Simulation summary

Formula & Symmetry & Method & Average volume per atom [Å3/atom] \\
\hline
CsLaAs & Imm2 & r²SCAN & 36.5 \\
Co2WSi2 & I4/mmm & PBEsol & 12.2 \\